At the r²SCAN level, tetragonal Hf3GeO8 (100) (I-42m, #121) shows a surface energy of 1.68 J/m2.